{"formula": "rhombohedral Ga2CS", "sg": "R3m, no. 160", "xc": "MACE-MPA-0 (machine-learned potential)", "elastic constant C44 [GPa]": 27.99, "Poisson's ratio (Hill average)": 0.266, "longitudinal speed of sound in a polycrystal [km/s]": 5.212, "transverse speed of sound in a polycrystal [km/s]": 2.942, "elastic Debye temperature [K]": 387.3}
{"formula": "AlB2-type scandium diboride", "sg": "P6/mmm, no. 191", "xc": "PET-OMAD-S (machine-learned potential)", "elastic constant C44 [GPa]": 169.7, "Poisson's ratio (Hill average)": 0.120, "longitudinal speed of sound in a polycrystal [km/s]": 10.58, "transverse speed of sound in a polycrystal [km/s]": 6.951, "elastic Debye temperature [K]": 1058, "experimental value": "Debye temperature = 550 K (calorimetric, low temperature, acoustic modes only convention, low-temperature heat capacity)"}
{"formula": "palladium", "xc": "LDA", "elastic constant C44 [GPa]": 79.44, "experimental value": "C44 = 71.73 GPa (fcc, single crystal, 300 K, adiabatic)"}
{"formula": "alpha′-CoFe", "xc": "GGA-PBEsol", "elastic constant C44 [GPa]": 149.4, "largest spin moment on one atom [μB]": 2.719, "experimental value": "ordered moment = 2.9 μB (for Fe, ordered alloy, neutron diffraction and magnetometer)"}
{"formula": "tetragonal magnesium tin nitride", "sg": "I-42d, no. 122", "xc": "MACE-MPA-0 (machine-learned potential)", "elastic constant C44 [GPa]": 86.84, "Poisson's ratio (Hill average)": 0.321, "longitudinal speed of sound in a polycrystal [km/s]": 6.639, "transverse speed of sound in a polycrystal [km/s]": 3.408, "elastic Debye temperature [K]": 467.0}
{"formula": "NbIr3", "sg": "Pm-3m", "xc": "r²SCAN", "elastic constant C44 [GPa]": 262.6, "Poisson's ratio (Hill average)": 0.236, "longitudinal speed of sound in a polycrystal [km/s]": 5.813, "transverse speed of sound in a polycrystal [km/s]": 3.417, "elastic Debye temperature [K]": 458.4}
{"formula": "hexagonal CaAgAs", "sg": "P63/mmc, no. 194", "case": "on the lattice of CaAuAs", "xc": "SevenNet-0 (machine-learned potential)", "elastic constant C44 [GPa]": 14.87}
{"formula": "trigonal BaSr2Nb3O9", "sg": "P-3m1, no. 164", "xc": "SevenNet-0 (machine-learned potential)", "elastic constant C44 [GPa]": 85.44, "Poisson's ratio (Hill average)": 0.319, "longitudinal speed of sound in a polycrystal [km/s]": 6.717, "transverse speed of sound in a polycrystal [km/s]": 3.463, "elastic Debye temperature [K]": 480.1}